Simulation summary

crystal; space group; case; experimental value; method; remark; result
trigonal TiCuAl; No. 156; -; -; DFT-PBE; -; "lattice parameter a 2.781 Å; cell length c 6.718 Å; theoretical density 5.106 g/cm³; avg. NN distance r_NN 2.687 Å"
hexagonal diamond silicon; No. 194; -; "Si (Fd-3m): Poisson's ratio = 0.279, microindentation hardness = 11.27 GPa, longitudinal speed of sound = 8.95 km/s (298 K, isotropic average from elastic moduli), Debye temperature = 645 K (single crystal, 280 K); Si (diamond, Fd-3m): transverse speed of sound = 5845 m/s (298 K)"; PET-MAD-S 1.6 (machine-learned potential); -; "elastic tensor component C44 45.99 GPa; ν_H 0.237; Vickers hardness H_V from an empirical formula 8.385 GPa; speed of sound (longitudinal, polycrystalline) 8.360 km/s; polycrystalline shear wave velocity 4.906 km/s; Θ_D (elastic) 594.4 K"
trigonal TaWS2Se2; No. 156; -; -; PBE+D3(BJ); -; "lattice parameter a 3.286 Å; cell length c 24.78 Å; theoretical density 8.412 g/cm³; avg. NN distance r_NN 2.491 Å; shortest W–neighbor distance in the first coordination shell 2.425 Å; distance from W to its farthest first-shell neighbor 2.546 Å"
trigonal Cs3Cl2Br; No. 164; -; -; DFT-PBE; -; static ε_r 10.4
TaNbVSi6; P2; -; -; DFT-PBE; -; "theoretical density 6.444 g/cm³; avg. NN distance r_NN 2.534 Å; lattice parameter a 4.714 Å; lattice parameter b 6.525 Å; cell length c 4.756 Å; conventional unit-cell parameter β 119.7 °"
rhombohedral Hf3Ge3N8; No. 166; -; -; DFT-PBE; -; formation energy -0.77 eV atom⁻¹
tetragonal AlCu; No. 123; +1% (110) biaxial strain; -; DFT-PBEsol; -; "electronic DOS in a window of about ±0.2 eV centered on the Fermi energy 0.316 states/eV per atom; mean Fermi velocity ⟨v_F⟩ 9.870 10⁵ m/s; ΔE vs. the undeformed cell 2.281 meV per atom; average in-plane stress (σ_xx + σ_yy)/2 (tensile > 0) 2.536 GPa"
CuPt-ordered InGaSb2; R3m; -; -; DFT-PBEsol; without LO-TO splitting; highest phonon wavenumber at q = 0 (without LO–TO splitting) 206 cm-1
trigonal MgZn2Te3; No. 156; -; -; SevenNet-l3i5 (machine-learned potential); -; formation energy -0.61 eV atom⁻¹
hexagonal WMoSe2Te2; No. 187; -0.75% (0001) biaxial strain; -; r²SCAN+D3(BJ); -; "lattice parameter a 3.390 Å; cell length c 13.60 Å; theoretical density 8.498 g/cm³; avg. NN distance r_NN 2.623 Å; shortest Se–neighbor distance in the first coordination shell 2.547 Å; distance from Se to its farthest first-shell neighbor 2.547 Å"
monoclinic FeCo3Ni; No. 8; -; -; DFT-PBEsol; -; formation energy 0.02 eV atom⁻¹
TiReS2Se2; P-6m2; -1.5% biaxial strain in the (0001) plane; -; PBE+D3(BJ); -; "lattice parameter a 3.260 Å; cell length c 11.77 Å; theoretical density 6.993 g/cm³; avg. NN distance r_NN 2.466 Å; shortest Re–neighbor distance in the first coordination shell 2.520 Å; distance from Re to its farthest first-shell neighbor 2.520 Å"